Computed values

the reaction CCH2CHCCCH2CHC* → CCHCH2CCCHCHC* + H* on Ir(111); harmonic transition-state theory on optB88-vdW//rev-vdW-DF2 (remark: the same calculation in rev-vdW-DF2 missed its lab check on barriers); log10(k<sub>1</sub>/s⁻¹), forward step, T = 200 °C: 4.9; log10(k<sub>1</sub>/s⁻¹), forward step, T = 300 °C: 6.4; log10(k<sub>1</sub>/s⁻¹), forward step, T = 400 °C: 7.4; log10 of the backward rate constant in site⁻¹ s⁻¹ at 300 °C and unit coverages: 2.6
the reaction SiCl3* → SiCl2* + Cl* on Si-terminated hexagonal MoSi2(10-11); harmonic transition-state theory on optB88-vdW//rev-vdW-DF2 (remark: the same calculation in rev-vdW-DF2 missed its lab check on barriers; the saddle is mainly another motion than the bond's breaking); log10(k<sub>1</sub>/s⁻¹), forward step, T = 200 °C: 8.6; log10(k<sub>1</sub>/s⁻¹), forward step, T = 300 °C: 9.3; log10(k<sub>1</sub>/s⁻¹), forward step, T = 400 °C: 9.7; log10 of the backward rate constant in site⁻¹ s⁻¹ at 300 °C and unit coverages: 2.6
the reaction H2O2* → OOH* + H* on Cu(111); harmonic transition-state theory on optB88-vdW//rev-vdW-DF2 (remark: the same calculation in rev-vdW-DF2 missed its lab check on barriers; a lower path, on which other bonds change too, may exist); log10(k<sub>1</sub>/s⁻¹), forward step, T = 200 °C: 4.2; log10(k<sub>1</sub>/s⁻¹), forward step, T = 300 °C: 5.5; log10(k<sub>1</sub>/s⁻¹), forward step, T = 400 °C: 6.4; log10 of the backward rate constant in site⁻¹ s⁻¹ at 300 °C and unit coverages: 5.3; common logarithm of the reaction probability per molecule striking the surface from the gas at 300 °C: -6.2
the reaction CH3CH2CH2CH3* → CH3CH2CH2CH2* + H* on Rh(111); harmonic transition-state theory on rev-vdW-DF2 (remark: this method missed its lab check on barriers); log10(k<sub>1</sub>/s⁻¹), forward step, T = 200 °C: 6.8; log10(k<sub>1</sub>/s⁻¹), forward step, T = 300 °C: 7.8; log10(k<sub>1</sub>/s⁻¹), forward step, T = 400 °C: 8.5; log10 of the backward rate constant in site⁻¹ s⁻¹ at 300 °C and unit coverages: 8.0; common logarithm of the reaction probability per molecule striking the surface from the gas at 300 °C: -3.0